{"formula": "TaLi₇O₆", "sg": "R3, no. 146", "case": "ε_biax = +1% in the (101̄0) plane", "xc": "GW (G₀W₀@r²SCAN)", "calculated min. direct gap [eV]": 7.254}
{"formula": "ordered Cs₂CuP₀.₅Sb₀.₅", "sg": "Amm2, no. 38", "xc": "DFT-HSE06", "calculated min. direct gap [eV]": 1.825}
{"formula": "SnBr₂", "sg": "Pnma, no. 62", "case": "uniaxial strain ε = -3% along [001]", "xc": "DD-r²SCANH", "calculated min. direct gap [eV]": 3.624, "lab value": "unstrained SnBr2 (Pnma): band gap = 3.4 eV"}
{"formula": "Bi₂GeO₅", "sg": "Cmc2₁, no. 36", "case": "ε_biax = -2% in the (100) plane", "xc": "DFT-r2SCAN", "calculated min. direct gap [eV]": 3.308, "lab value": "Bi2GeO5 (orthorhombic, Cmc21): optical gap = 3.35 eV (powder, nanostructure, from absorption edge near 370 nm, nanosheet microflowers, UV-vis diffuse reflectance)"}
{"formula": "FeN3O3Br", "sg": "P63mc", "case": "at 3 GPa", "xc": "HSE06+D3", "calculated min. direct gap [eV]": 2.351}
{"formula": "wolframite TaInO₄", "sg": "P2/c, no. 13", "case": "+2% biaxial strain in (010), no Poisson relaxation", "xc": "WC", "calculated min. direct gap [eV]": 3.479}
{"formula": "CdBaO₂", "sg": "P4/mmm, no. 123", "xc": "HISS", "remark": "doubtful", "calculated min. direct gap [eV]": 1.654}
{"formula": "C₃H₃BrO₂", "sg": "Cmc2₁, no. 36", "case": "at 2 GPa", "xc": "DD-r²SCANH", "calculated min. direct gap [eV]": 5.447, "median ħω of optical transitions [eV]": 12.05}
{"formula": "CaIn2S4", "sg": "I422", "xc": "GW (G₀W₀@HSE06)", "calculated min. direct gap [eV]": 3.782, "lab value": "CaIn2S4 (Fd-3m): optical gap = 2.03 eV (powder, direct, hydrothermal microspheres, UV-Vis DRS Tauc plot)"}
{"formula": "PdSiS", "sg": "Pca2₁, no. 29", "xc": "HSE12", "calculated min. direct gap [eV]": 1.440}
{"formula": "C₆H₁₀S₂", "sg": "P2₁/c, no. 14", "case": "+1.5% biaxial strain in (001), no Poisson relaxation", "xc": "HISS", "calculated min. direct gap [eV]": 5.389, "hole effective mass mh* harmonically averaged over directions [mₑ]": 1.607}
{"formula": "ZrAuPO₅", "sg": "C2/c, no. 15", "case": "fixed AgZrPO₅ cell", "xc": "DD-RSH-CAM", "calculated min. direct gap [eV]": 4.751}
{"formula": "ordered In₀.₅Al₀.₅BP₂", "sg": "P3m1, no. 156", "xc": "DFT-HSE06", "calculated min. direct gap [eV]": 0.603}
{"formula": "GaBiS", "sg": "C2/m", "xc": "r²SCAN+D3(BJ)", "calculated min. direct gap [eV]": 0.337}
{"formula": "C16H16N2Se4", "sg": "P-1", "xc": "rVV10", "calculated min. direct gap [eV]": 1.099}
{"formula": "KHSeO₃", "sg": "P1̄, no. 2", "xc": "DFT-HSE06", "calculated min. direct gap [eV]": 5.953}
{"formula": "B₄PBiSb₂", "sg": "Pmm2, no. 25", "xc": "DFT-r2SCAN", "remark": "doubtful: the gap is so narrow that the bands may be crossed or inverted", "calculated min. direct gap [eV]": 0.157}
{"formula": "W₃S₂Se₂Te₂", "sg": "P3m1, no. 156", "case": "-3% biaxial strain in (0001), no Poisson relaxation", "xc": "HSE12s", "calculated min. direct gap [eV]": 0.724}
{"formula": "TiSn₄SSe₉", "sg": "P3m1, no. 156", "xc": "DFT-HSE06", "calculated min. direct gap [eV]": 1.030, "hole effective mass mh* harmonically averaged over directions [mₑ]": 0.694}
{"formula": "Zn₃SeTe₂", "sg": "C222, no. 21", "xc": "DFT-PBEsol", "calculated min. direct gap [eV]": 0.392}
{"formula": "SnGe3S2Te2", "sg": "R-3m", "xc": "WC", "remark": "doubtful: the gap is so narrow that the bands may be crossed or inverted", "calculated min. direct gap [eV]": 0.111}
{"formula": "LuYN₂", "sg": "P3̄m1, no. 164", "case": "ε_biax = +1.2% in the (0001) plane", "xc": "SCAN0", "calculated min. direct gap [eV]": 2.576}
{"formula": "Ba4PbBr10", "sg": "I4/m", "xc": "PBE0", "calculated min. direct gap [eV]": 5.506}
{"formula": "Au₂ClF₃", "sg": "C2, no. 5", "case": "strained +1.8% in shear between [001] and [010]", "xc": "r²SCAN+SOC", "remark": "doubtful: the gap is so narrow that the bands may be crossed or inverted", "calculated min. direct gap [eV]": 0.184}